We ran LDA on the hexagonal MoN2V (11-20) surface in P-6m2 (4.2 Å slab) (remark: doubtful: it includes the strain energy of another functional's geometry) and found that its surface energy is 3.24 J m-2.
When the 3C-Ag (110) surface (7.2 Å slab) is calculated with rev-vdW-DF2 (remark: doubtful: it includes the strain energy of another functional's geometry), the surface energy is 1.17 J m-2. Experimentally, Ag (Fm-3m) has a mean surface energy of 1.13 J/m² (solid-vapor).
When the (100) surface of KCo2SbAs in I4mm (5.7 Å film) is calculated with GGA-PBEsol, the surface energy is 1.08 J m-2.
When the orthorhombic ordered Zr0.5Ti0.5O2 (100) surface in Pmn21 (3.9 Å slab) is calculated with rigid-ion Morse (force field), the surface energy is 0.83 J m-2.
When the cubic Li2PtSb (110) surface in F-43m (9.0 Å slab) is calculated with GGA-PBEsol (remark: doubtful: it includes the strain energy of another functional's geometry), the surface energy is 0.83 J m-2.
When the B1 CNb (110) surface (9.4 Å slab) is calculated with GGA-PBEsol, the surface energy is 3.35 J m-2. In experiments on CNb (Fm-3m), the mean surface energy is 2.35 J/m².
We ran GGA-PBEsol on the orthorhombic ordered Ga0.5Al0.5Sb (010) surface in Pmc21 (7.5 Å slab) and found that its surface energy is 0.54 J m-2.
We ran ADP (force field) on the cubic Ni (110) surface in Fm-3m (9.9 Å slab) and found that its surface energy is 2.33 J m-2. Experimentally, Ni (Fm-3m) has a mean surface energy of 1.81 J/m² (at the melting point).